Simulation summary

According to r²SCAN, CsCl-type RuSi (space group Pm-3m) has a minimum over directions of the phonon-limited resistivity ρ at 300 K (r2SCAN, with SOC correction if any) of 4.55 μΩ-cm.

At the r²SCAN level, Ni3ZnGe2 (space group P6/mmm) (spin-orbit: if heavy) shows a minimum over directions of the phonon-limited resistivity ρ at 300 K (r2SCAN, with SOC correction if any) of 5.92 μΩ-cm, a resistivity along the most resistive direction divided by that along the least resistive (r²SCAN, any spin-orbit correction included) of 6.95, a ρ_ph(77 K) from Ziman's formula (r2SCAN, with any SOC correction) of 2.10 μΩ-cm, a temperature coefficient of the phonon-limited resistivity at 300 K (r2SCAN, with any spin-orbit correction) of 0.364 % per K, a τ_Drude (300 K, r2SCAN, SOC-corrected where applicable) of 13.3 fs and a r²SCAN intraband plasma frequency with spin-orbit coupling correction, if any of 5.16 eV.